Hf/ZnSe(110) / r2SCAN / γ$_{int}$ -0.24 J m⁻²